Compound & System & Theory & Remark & Quadrupole coupling C_Q of ¹¹⁵In [MHz] \\
\hline
non-crystalline InGaZnO4 & In atom (bonded to 6 O; to 5 O without the defect; 2.73 Å from the defect) at an O vacancy holding two H (charge 0; as one H on metal and a hydroxyl; the missing O was bonded to 3 In; nearest metals In at 2.0 Å, In at 2.1 Å, In at 2.3 Å, Zn at 3.0 Å and Zn at 3.2 Å) & LAK on r²SCAN geometries & such values missed their lab check, which had only other elements; a learned potential made the glass; it may ionize in a larger cell; includes a lasting rearrangement of the glass & 302 \\